Simulation summary

## Zn-site Al with added H close to the a-Al2O3/a-InGaZn4O7 interface, distance from interface 1 into the amorphous InGaZn4O7: 2.3 Å
DFT (r2SCAN) results
remark: one site in one model; not checked against measurements
energy to release H to an interstitial site 6.9 Å into amorphous InGaZn4O7, Fermi level at the VBM of amorphous InGaZn4O7: -0.34 eV
energy to release H to an interstitial site 6.9 Å into amorphous InGaZn4O7, Fermi level at mid-gap of amorphous InGaZn4O7: -0.34 eV
E_b (positive if bound) vs. interstitial H 6.9 Å into amorphous InGaZn4O7, E_F at the conduction band minimum of amorphous InGaZn4O7: -0.34 eV